1. MoO2(acac)2 adsorbed on Mo(110) precovered with 3.4 C2H5 per nm², 1.75 nm² cell, acac: acetylacetonate: rev-vdW-DF2 largest C-O bond length inside the adsorbate 1.42 angstrom, d(C–H) in the adsorbate 1.15 angstrom